Calculated properties

Crystal & System & Method & Remark & Result \\
\hline
2-cation-layer unsupported (101) slab of polar Pmn2_1 HfO$_2$ & indexed using lattice constants 3.4 × 5.1 × 3.8 Å, uncoated, each face named for its polarity prior to relaxation & r2SCAN+rVV10 & this method missed its lab check; the film left that phase as it relaxed, and what it became depends on the search & (d_1,2 − d$_{bulk}$)/d$_{bulk}$ for cation planes numbered from the +P face 8.3 % \\
Pca2_1 Hf$_{0.5}$Zr$_{0.5}$O$_2$ (011) slab in vacuum (8 cation layers) & P$_s$ along c, interleaved Hf and Zr atomic layers, H⁺(ads) on the negative surface and OH⁻(ads) on the positive, 1 each per 37 Å² cell & r2SCAN+rVV10 & not checked against measurements & (d_1,2 − d$_{bulk}$)/d$_{bulk}$ for cation planes numbered from the +P face -21.9 %; (d_2,3 − d$_{bulk}$)/d$_{bulk}$ for cation planes numbered from the +P face 10.3 %; (d_3,4 − d$_{bulk}$)/d$_{bulk}$ for cation planes numbered from the +P face -3.1 %; (d_4,5 − d$_{bulk}$)/d$_{bulk}$ for cation planes numbered from the +P face 2.6 %; (d_5,6 − d$_{bulk}$)/d$_{bulk}$ for cation planes numbered from the +P face -2.3 %; (d_6,7 − d$_{bulk}$)/d$_{bulk}$ for cation planes numbered from the +P face 4.6 % \\